DFT results

Ta(110) with a top layer of composition Ta0.75Zn0.25 / r2SCAN+rVV10 (remark: the added element's arrangement is assumed) / εd − EF of surface-layer Ta: 1.06 eV / εd − EF of surface-layer Zn: -6.97 eV